Q: What does DFT-r2SCAN give for Ir$_3$RhNi$_2$ (C2/c, no. 15)?
A: The ΔE$_f$ is 0.01 eV per atom.

Task: estimate the DFT-r2SCAN result for In$_{12}$ScCa$_3$ (P4/mmm, no. 123).
Answer: ΔE$_f$ -0.41 eV per atom